Calculated properties

Crystal	Space group	Functional	Lowest optical phonon at the zone centre (negative if imaginary) [cm⁻¹]
triclinic ordered CuHgGaTe$_{0.5}$S$_{2.5}$	P1	PET-OMAD-S (machine-learned potential)	32.85